r²SCAN gives CuBe3AlO5 (space group P6_3mc) a shear modulus of 126 GPa and an elastic modulus of 315 GPa.

r²SCAN+U predicts that FeTaO4 (space group I41md) has a shear modulus of 104 GPa and an elastic modulus of 271 GPa.

r²SCAN predicts that Mg2WMoN4 (space group P-6m2) has a shear modulus of 208 GPa and an elastic modulus of 498 GPa.

GGA-PBEsol predicts that Ge4S5 (space group P-3m1) has a shear modulus of 20 GPa and an elastic modulus of 51 GPa.

r²SCAN+U predicts that Na2NiO2 (space group Immm) has a shear modulus of 28 GPa and an elastic modulus of 75 GPa.

r²SCAN predicts that CaMgSi4 (space group Immm) has a shear modulus of 34 GPa and an elastic modulus of 85 GPa.

r²SCAN+U predicts that spinel magnesium chromite has a shear modulus of 77 GPa and an elastic modulus of 202 GPa.

r²SCAN predicts that LiAg4 (space group I4/mmm) has a shear modulus of 22 GPa and an elastic modulus of 61 GPa.

r²SCAN predicts that ScRh2In (space group I4/mmm) has a shear modulus of 71 GPa and an elastic modulus of 186 GPa.

r²SCAN gives NaCuMn4Te6 (space group Cm) a shear modulus of 6 GPa and an elastic modulus of 18 GPa.

r²SCAN predicts that Fe4AlSi3 (space group Im-3m) has a shear modulus of 169 GPa and an elastic modulus of 418 GPa.

r²SCAN predicts that Ag3In2AlO6 (space group C2/m) has a shear modulus of 41 GPa and an elastic modulus of 112 GPa.

DFT-LDA predicts that ScZr2Rh2PtIn3 (space group Amm2) has a shear modulus of 49 GPa and an elastic modulus of 131 GPa.

r²SCAN+rVV10 predicts that KNaLi2Mg2Si2S8 (space group P-4) has a shear modulus of 18 GPa and an elastic modulus of 47 GPa.

r²SCAN+rVV10 gives Ba3NTe (space group Pm-3m) a shear modulus of 24 GPa and an elastic modulus of 60 GPa.

r²SCAN+U gives Co2FeAu3O6 (space group C2/m) a shear modulus of 65 GPa and an elastic modulus of 174 GPa.